Computed values

When Mg4ZnO5 (magnesium zinc oxide) [Immm, no. 71] (at 8 GPa) is calculated with TM, the calculated minimum direct band gap is 3.968 eV.